Calculated properties

Q: What does r²SCAN give for S at the Cl position (S(Cl)) in a sheet of TlOCl (1 in 8)?
A: The net magnetic moment of the simulation cell (spin only) is 1 Bohr magnetons and the maximum spin magnetic moment on a single atom is 0.785 Bohr magnetons.

Q: What does PBEsol give for Re substituting for In in In2Si2O7 (Fd-3m) (1 in 8) (remark: doubtful)?
A: The net magnetic moment of the simulation cell (spin only) is 0.111 Bohr magnetons and the maximum spin magnetic moment on a single atom is 0.066 Bohr magnetons.

Task: estimate the PBEsol+D3(BJ) result for Si at the P position (Si(P)) (site 2 of 2) in triclinic RbP2H3O6 (P-1, triclinic) (1 in 4).
Answer: net magnetic moment of the simulation cell (spin only) 1 Bohr magnetons and maximum spin magnetic moment on a single atom 0.100 Bohr magnetons

Q: What does HSE06 give for a neutral Co vacancy in InCoF6 (R-3) (32-atom cell)?
A: The net magnetic moment of the simulation cell (spin only) is 15 Bohr magnetons and the maximum spin magnetic moment on a single atom is 3.555 Bohr magnetons.

Q: What does r²SCAN give for a neutral Bi vacancy in BiCrF6 (R-3) (32-atom cell)?
A: The net magnetic moment of the simulation cell (spin only) is 8.998 Bohr magnetons and the maximum spin magnetic moment on a single atom is 2.839 Bohr magnetons.

Task: estimate the BEEF-vdW result for a neutral C interstitial in RhCo3 (P63/mmc) (24-atom cell) (remark: doubtful).
Answer: net magnetic moment of the simulation cell (spin only) 33.67 Bohr magnetons

Q: What does PBEsol give for a neutral O vacancy (next to 1 Ni and 2 Ti) in NiTi2O5 (Cmcm) (48-atom cell)?
A: The net magnetic moment of the simulation cell (spin only) is 10 Bohr magnetons and the maximum spin magnetic moment on a single atom is 1.440 Bohr magnetons.

Task: estimate the AK13 result for As substituting for Se (site 2 of 4) in TlSbSe2 (P1) (1 in 24).
Answer: net magnetic moment of the simulation cell (spin only) 0.998 Bohr magnetons and maximum spin magnetic moment on a single atom 0.373 Bohr magnetons

Q: What does r2SCAN+rVV10 give for Pd substituting for Mo in 2H-MoSe2 (P63/mmc) (1 in 8) (remark: doubtful)?
A: The net magnetic moment of the simulation cell (spin only) is 0.375 Bohr magnetons and the maximum spin magnetic moment on a single atom is 0.366 Bohr magnetons.

Task: estimate the r²SCAN result for a neutral missing Co atom (V(Co)) in tetragonal CoIrRu (I4mm, tetragonal) (27-atom cell) (remark: doubtful).
Answer: net magnetic moment of the simulation cell (spin only) 16.67 Bohr magnetons

Q: What does r2SCAN+D3(BJ) give for Bi substituting for Sn in NbV2Sn2S10 (P-3m1) (1 in 6) (remark: doubtful)?
A: The net magnetic moment of the simulation cell (spin only) is 7.41 Bohr magnetons.

Q: What does optB88-vdW+U give for P substituting for S (next to 3 Cd and 1 Hg) in Cd3Hg2Zn2S7 (R3m) (3.57% P) (remark: doubtful: the moment doesn't fit the electron count, so bands are partly filled on this k-mesh)?
A: The net magnetic moment of the simulation cell (spin only) is 0.557 Bohr magnetons and the maximum spin magnetic moment on a single atom is 0.102 Bohr magnetons.

Task: estimate the PBEsol result for Sn at the Bi position (Sn(Bi)) in rhombohedral Al2Bi2BaO7 (R32, rhombohedral) (1 in 8).
Answer: net magnetic moment of the simulation cell (spin only) 1 Bohr magnetons and maximum spin magnetic moment on a single atom 0.117 Bohr magnetons

Q: What does PBEsol give for Cd substituting for Y in fergusonite YNbO4 (C2/c) (1 in 4)?
A: The net magnetic moment of the simulation cell (spin only) is 0.914 Bohr magnetons and the maximum spin magnetic moment on a single atom is 0.073 Bohr magnetons.

Task: estimate the PBEsol result for F at the O position (F(O)) (site 1 of 2) in monoclinic NpNa5O6 (C2/m, monoclinic) (1 in 18).
Answer: net magnetic moment of the simulation cell (spin only) 1 Bohr magnetons and maximum spin magnetic moment on a single atom 0.726 Bohr magnetons

Q: What does BLYP give for P at the Se position (P(Se)) (site 1 of 4) in trigonal Cd3Mg3Se4Te2 (P3m1, trigonal) (1 in 16) (remark: doubtful: the moment doesn't fit the electron count, so bands are partly filled on this k-mesh)?
A: The net magnetic moment of the simulation cell (spin only) is 0.556 Bohr magnetons and the maximum spin magnetic moment on a single atom is 0.038 Bohr magnetons.

Q: What does HSE06 give for Mn at the vanadium position (Mn(V)) in corundum-type V2O3 (6.25% Mn)?
A: The net magnetic moment of the simulation cell (spin only) is 34 Bohr magnetons and the maximum spin magnetic moment on a single atom is 4.382 Bohr magnetons.

Q: What does HSE06 give for Sc at the Nb position (Sc(Nb)) in cubic double perovskite NbAlSr2O6 (1 in 4) (remark: doubtful: the k-mesh, or the interpolation on it, may be too coarse)?
A: The net magnetic moment of the simulation cell (spin only) is 0.500 Bohr magnetons and the maximum spin magnetic moment on a single atom is 0.047 Bohr magnetons.

Task: estimate the r2SCAN+D3(BJ)-ATM result for Au at the Hg position (Au(Hg)) in hexagonal HgRb6S4 (P63mc, hexagonal) (1 in 4).
Answer: net magnetic moment of the simulation cell (spin only) 1 Bohr magnetons and maximum spin magnetic moment on a single atom 0.262 Bohr magnetons

Q: What does r²SCAN give for Si substituting for N in H6PNO4 (I-42d) (1 in 4)?
A: The net magnetic moment of the simulation cell (spin only) is 1 Bohr magnetons and the maximum spin magnetic moment on a single atom is 0.217 Bohr magnetons.

Task: estimate the r²SCAN result for a neutral K vacancy (6-fold site) in K3NaP2O6F2 (P-3m1) (28-atom cell) (remark: doubtful: the moment doesn't fit the electron count, so bands are partly filled on this k-mesh).
Answer: net magnetic moment of the simulation cell (spin only) 0.750 Bohr magnetons and maximum spin magnetic moment on a single atom 0.120 Bohr magnetons

Q: What does r²SCAN give for As substituting for Se (next to 1 Hg and 3 Zn) in HgZn3Se2Te2 (R3m) (12.5% As) (remark: doubtful: the moment doesn't fit the electron count, so bands are partly filled on this k-mesh)?
A: The net magnetic moment of the simulation cell (spin only) is 0.556 Bohr magnetons and the maximum spin magnetic moment on a single atom is 0.084 Bohr magnetons.

Q: What does HSE06 give for Ca at the Sc position (Ca(Sc)) in hexagonal Sc2KRbS4 (P-6m2, hexagonal) (1 in 8) (remark: doubtful: a missing or small moment may come from starting with too little spin, or none)?
A: The net magnetic moment of the simulation cell (spin only) is 0.000 Bohr magnetons and the maximum spin magnetic moment on a single atom is 0.000 Bohr magnetons.

Task: estimate the PBEsol result for Ru at the Ca position (Ru(Ca)) in cubic pyrochlore Nb2Ca2O7 (1 in 8).
Answer: net magnetic moment of the simulation cell (spin only) 4 Bohr magnetons and maximum spin magnetic moment on a single atom 2.276 Bohr magnetons